Calculated properties

We ran hybrid DFT (HSE06) on N at the O position in corundum (aluminium oxide) (charge +2, spin 1/2, about C1 symmetry, nucleus: Al with 5 O at 1.75 to 2.08 Å and 1 N at 2.06 Å, 2.06 Å from the atom with the most spin) (remark: the isotropic part lacks core polarization) and found that its smallest-magnitude principal component of A(²⁷Al) is -8.14 MHz, its aluminum-27 A-tensor principal value ranked second by magnitude is -13.2 MHz and its principal ²⁷Al hyperfine coupling of largest magnitude is -13.7 MHz.
We ran hybrid DFT (HSE06) on Ge at the N position in aluminium nitride (charge 0, spin 1/2, about C1 symmetry, nucleus: Al with 3 N at 1.85 to 1.89 Å and 1 Ge at 2.27 Å, 2.27 Å from the atom with the most spin) (remark: the isotropic part lacks core polarization) and found that its smallest-magnitude principal component of A(²⁷Al) is 59.9 MHz, its aluminum-27 A-tensor principal value ranked second by magnitude is 61.1 MHz and its principal ²⁷Al hyperfine coupling of largest magnitude is 103 MHz.